compound  system  functional  remark  ⁶⁷Zn NMR quadrupolar coupling parameter C_Q [MHz]  η (EFG)
non-crystalline InGaZnO$_{4}$  Zn atom (bonded to 4 O; 3.83 Å from the defect) (the lower in coupling of 2 such) at an O vacancy holding two H (charge +2; as one H on metal and a hydroxyl; the missing O was bonded to 3 In and 1 Ga; nearest metals In at 2.1 Å, In at 2.2 Å, Ga at 2.3 Å, In at 2.4 Å and Ga at 3.4 Å)  r²SCAN  such values missed their lab check; a learned potential made the glass  22.5  0.55